Computed values

r2SCAN meta-GGA run on C40 TiSi2 finished: ρ_calc = 4.12 g/cm^3, decomposition energy (negative if stable) = 38 meV/atom, energy of cohesion = 5.18 eV atom⁻¹, D(EF) = 0.39 per eV per atom; vs lab value: TiSi2 (orthorhombic, Fddd): density 4150 kg/m³, or 4.15 g/cm³
r2SCAN meta-GGA run on CrInO3 (R-3, rhombohedral) finished: ρ_calc = 6.38 g/cm^3, decomposition energy (negative if stable) = 49 meV/atom, energy of cohesion = 4.98 eV atom⁻¹
the study of a defect (r²SCAN, against HSE06's band edges) run on VUAgO6 (P2_1/c, monoclinic), nitrogen on the oxygen site (N_O) finished: defect formation energy (DFE) with EF at the center of the band gap, under defect-favoring growth conditions = 4.29 eV
r²SCAN+U run on Cr7Al7TlGeSb8O48 (C2, monoclinic) (remark: the magnetic order is undecided) finished: largest atom-resolved magnetic moment = 1.78 μ_B, saturation magnetic polarisation Js = 0.22 T, E(lowest non-FM order) − E(FM) = 0.0 meV per magnetic atom
the study of adsorption in BEEF-vdW (on RPBE's structures) run on RhIrCu2 (P4mm), (001) surface, slab: large finished: σ_BEEF-vdW(ΔE_ads(O)) = 0.26 eV, BEEF-vdW uncertainty in the adsorption energy of CO = 0.14 eV, standard deviation of E_ads(O) − E_ads(CO) over the BEEF-vdW ensemble = 0.18 eV
r2SCAN meta-GGA run on TiLuSi (P4/nmm, tetragonal) finished: formation energy per atom = -0.73 eV atom⁻¹
r²SCAN+rVV10 run on PdGe4O4 (F-43m), (110) surface finished: surface energy per unit area = 0.36 J/m²
r2SCAN meta-GGA run on Co3FeSb4 (C2/m, monoclinic) (remark: the magnetic order is undecided) finished: largest atom-resolved magnetic moment = 2.61 μ_B, saturation magnetic polarisation Js = 0.00 T, magnitude of the spin polarization at the Fermi level = 0.00 %, E(lowest non-FM order) − E(FM) = -4 meV per magnetic atom
r2SCAN meta-GGA run on Al2BeSiN4 (Pc, monoclinic) finished: magnetic moment = 0.00 μ_B/atom
r2SCAN meta-GGA run on TaMnGa4Al2 (P4/nmm) finished: shear modulus of elasticity = 47 GPa, Young modulus = 123 GPa
r2SCAN meta-GGA run on Sc3CsO5 (R32, rhombohedral) finished: ρ_calc = 4.51 g/cm^3, decomposition energy (negative if stable) = 92 meV/atom, energy of cohesion = 6.35 eV atom⁻¹
r2SCAN meta-GGA run on La4O5Te (I-4), (120) surface (remark: may be polar) finished: surface energy per unit area = 0.91 J/m²